{"formula": "Ge7S5SeTe", "sg": "R3m", "xc": "PBEsol", "lowest optical-branch frequency at the BZ center (negative for an imaginary mode) [cm⁻¹]": 35.81}